Computed values

Formula & Space group & Theory & Elastic modulus C44 [GPa] & Poisson's ratio (Voigt–Reuss–Hill average) & Isotropic aggregate VP [km s⁻¹] & Transverse sound velocity vt of the polycrystalline aggregate [km s⁻¹] & Elastic-constant Debye temperature TD [K] \\
\hline
Ge3SnSeTe3 & P4/mmm, #123 & PBEsol & 22.74 & 0.215 & 4.081 & 2.460 & 272.4 \\
NbRh2Al & P4/mmm, #123 & PET-OMAD-S (machine-learned potential) & 111.9 & 0.295 & 5.934 & 3.200 & 438.7 \\
Ba2SrO3 & P-3m1, #164 & PET-MAD-S 1.6+D3(BJ) (machine-learned potential) & 49.90 & 0.257 & 4.935 & 2.821 & 346.1 \\
LaTiPd2 & P4/mmm, #123 & MACE-MPA-0 (machine-learned potential) & 32.14 & 0.342 & 3.910 & 1.917 & 237.3 \\